Task: estimate the GGA-PBE result for FeCsSe$_2$ [Immm] (spins antiparallel between neighbouring (001) planes).
Answer: largest local magnetic moment (spin contribution) 2.445 μB and ΔE relative to the FM-initialized calculation 17.90 meV per Fe atom